Li on Cd's site in Mg3CdTe4 (P-4m2) was studied in r2SCAN+rVV10 with HSE06 band edges (remark: further charges may be stable), where its unpaired electrons (charge 0) equals 1 and its unpaired electrons (charge -1) equals 0.00.
Nb_{Hf} in HfScCuSe4 (#74) was studied in r2SCAN with HSE06 band edges, where its unpaired electrons (charge +1) equals 0.00 and its unpaired electrons (charge 0) equals 1.
Si_{Al} in ordered In0.5Al0.5Sb (#160) was studied in r2SCAN+rVV10 with HSE06 band edges, where its unpaired electrons (charge +1) equals 0.00 and its unpaired electrons (charge 0) equals 1.
Within r2SCAN+rVV10 with HSE06 band edges, F_{Se} in SiSe2 (silicon diselenide) (#14) (site 4e at 0.01 0.05 0.75) is found to have a unpaired electrons (charge +1) of 0.00, a unpaired electrons (charge 0) of 1 and a unpaired electrons (charge -1) of 0.00.
Within r2SCAN+rVV10 with HSE06 band edges, interstitial N in ThNI (P4/nmm) is found to have a unpaired electrons (charge +3) of 0.00, a unpaired electrons (charge +1) of 0.00, a unpaired electrons (charge 0) of 1, a unpaired electrons (charge -1) of 0.00 and a unpaired electrons (charge -3) of 0.00.
Al_{S} in olivine-type magnesium thioaluminate (site 4c at 0.07 0.25 0.77) was studied in r2SCAN with HSE06 band edges (remark: further charges may be stable), where its unpaired electrons (charge -3) equals 0.00.
Within r2SCAN with HSE06 band edges, v_{Ce} in ceria (CeO2) (#225) is found to have a unpaired electrons (charge +4) of 0.00, a unpaired electrons (charge +3) of 1, a unpaired electrons (charge +1) of 1, a unpaired electrons (charge 0) of 2, a unpaired electrons (charge -1) of 1 and a unpaired electrons (charge -2) of 0.00.
Hg vacancy in Mg2HgZnSe4 (I-42m) was studied in r2SCAN+rVV10 with HSE06 band edges, where its unpaired electrons (charge +2) equals 0.00, its unpaired electrons (charge -1) equals 1 and its unpaired electrons (charge -2) equals 0.00.
Within r2SCAN with HSE06 band edges, K_{i} in Na2KP3O9 (#2) is found to have a unpaired electrons (charge +1) of 0.00 and a unpaired electrons (charge 0) of 1.
Sn vacancy in Li2CdSnS4 (Pmn21) was studied in r2SCAN with HSE06 band edges (remark: further charges may be stable), where its unpaired electrons (charge +2) equals 0.00, its unpaired electrons (charge +1) equals 1, its unpaired electrons (charge 0) equals 0.00 and its unpaired electrons (charge -2) equals 0.00.
Within r2SCAN+rVV10 with HSE06 band edges, v_{Ge} in InLaGeS4 (#4) is found to have a unpaired electrons (charge +4) of 0.00, a unpaired electrons (charge 0) of 0.00, a unpaired electrons (charge -1) of 1 and a unpaired electrons (charge -2) of 0.00.
Within r2SCAN with HSE06 band edges, W_{Ta} in TaLi7O6 (#146) is found to have a unpaired electrons (charge +1) of 0.00, a unpaired electrons (charge 0) of 1, a unpaired electrons (charge -1) of 2 and a unpaired electrons (charge -2) of 3.